NaBa2Ta3O9 (P-3m1)
functional: HSE06 hybrid DFT
computed energy gap: 0.0 eV

Al2Te5 (C2/m)
functional: optB86b-vdW
computed energy gap: 0.9 eV

MgHgSeS (R3m)
functional: DD-r2SCANH with spin-orbit coupling
computed energy gap: 1.4 eV

LaAsOS2 (P21/c)
functional: HSE06 hybrid DFT
computed energy gap: 2.4 eV

KCuO (I4/mmm)
functional: an optimally tuned hybrid with spin-orbit coupling
computed energy gap: 3.7 eV

Cs2P3 (Fmmm)
functional: r2SCAN+rVV10
computed energy gap: 1.0 eV

pyrochlore Y2Ge2O7 (Fd-3m)
functional: HSE06 hybrid DFT
computed energy gap: 5.2 eV

Na2CeO3 (C2/c)
functional: r2SCAN meta-GGA
computed energy gap: 2.6 eV

Ca5Ge2N6 (C2/c)
functional: HSE06 hybrid DFT
computed energy gap: 3.2 eV

orthorhombic SrZrO3 (Pnma)
functional: QSGW
computed energy gap: 7.1 eV

BiAuO2 (P21/m)
functional: HSE06 hybrid DFT
computed energy gap: 1.9 eV

Ac2HgS4 (C2/m)
functional: HSE06 hybrid DFT
computed energy gap: 3.2 eV

Al2CTe (I-42d)
functional: HSE06 hybrid DFT
computed energy gap: 1.4 eV

SrHgSiS4 (Ama2)
functional: HSE06 hybrid DFT
computed energy gap: 3.1 eV

La3CuGeSe7 (P63)
functional: HSEsol
computed energy gap: 2.1 eV
expt.: band gap = 2.0 eV (hexagonal, approximate value)

PdSi26C27 (F-43m)
functional: HSE06 hybrid DFT
computed energy gap: 0.0 eV

alpha-AgVO3
functional: HSE06 hybrid DFT
computed energy gap: 3.1 eV

TaNbN (P4/nmm)
functional: r2SCAN meta-GGA
computed energy gap: 0.0 eV

BiAlSe3 (Cmc21)
functional: G0W0 with spin-orbit coupling
computed energy gap: 1.9 eV

ordered Hf0.5Ti0.5O2 (Cmmm)
functional: HSE06 hybrid DFT
computed energy gap: 3.8 eV
expt.: Hf0.5Ti0.5O2 (orthorhombic, Pbcn): optical gap = 3.42 eV (film, as deposited, indirect allowed transition, XPS Hf:Ti 0.48:0.52, optical absorption)

CaGa2P2 (P63/mmc)
functional: G0W0 with spin-orbit coupling
computed energy gap: 1.0 eV

Bi2FeGaO6 (R3)
functional: HSE06 hybrid DFT
computed energy gap: 3.4 eV

Y8ZrN6 (R-3)
functional: r2SCAN+rVV10
computed energy gap: 0.0 eV

K3Mg2Cl7 (I4/mmm)
functional: r2SCAN+rVV10
computed energy gap: 5.6 eV